Calculated properties

formula	system	method	remark	result
nitrogen substituting for oxygen in amorphous indium gallium zinc oxide (In:Ga:Zn = 2:2:1)	at an O site originally bonded to Ga at 1.83 Å, Ga at 1.87 Å, In at 2.19 Å, Fermi level at the conduction band minimum, against ½N2 and ½O2	HISS	a learned potential made the glass; not checked against measurements, and a related check on crystals missed; a single hole may be bound too weakly; one site in one model	formation energy in charge state 0 5.18 eV
CH3N(CH)CHCN(CH3)CH3 adsorbed on Co(0001)	-	optB88-vdW//rev-vdW-DF2	the same calculation in rev-vdW-DF2 missed its lab check	formation energy relative to CH4(g), NH3(g) and H2(g) 6.01 eV
N on O's site in amorphous In-Ga-Zn oxide (In:Ga:Zn = 1:2:1)	at an O site originally bonded to Ga at 1.84 Å, Zn at 1.88 Å, Ga at 1.88 Å, Fermi level at the conduction band minimum, against ½N2 and ½O2	HISS	a learned potential made the glass; not checked against measurements, and a related check on crystals missed; a single hole may be bound too weakly; one site in one model; may include the glass's own relaxation	formation energy in charge state 0 4.37 eV
fluorine interstitial (F_i) in amorphous In-Ga oxide with In:Ga = 3:1	at a site where it rests at charge -1 as a fluoride ion, with F bonded to Ga at 2.05 Å, Ga at 2.07 Å, In at 2.19 Å, Fermi level at the conduction band minimum, against ½F2	r2SCAN	a learned potential made the glass; not checked against measurements; one site in one model	formation energy in charge state -1 -2.58 eV